First-principles data

Formula  Case  Method  Remark  Core-level Ga 2p binding-energy shift (relative to its element's mean in the defect-free film, mean over 8 sites where that is Ga) [eV]  Core-level Ga 2p binding-energy shift (relative to its element's mean in the defect-free film, lowest of 8 sites where that is Ga) [eV]  Core-level Ga 2p binding-energy shift (relative to its element's mean in the defect-free film, highest of 8 sites where that is Ga) [eV]
a-InGaZnO4 (cooling rate 270 K/ps)  metal with a share of the trapped electrons at interstitial H (charge -1; with two electrons trapped on metals)  r2SCAN ΔSCF  not checked against measurements; a learned potential made the glass; without the cell's charged background, about 0.2 eV higher per unit of positive charge; some sites include a lasting rearrangement of the glass; most sites are probably less stable than at charge +1  -0.31  -0.71  0.07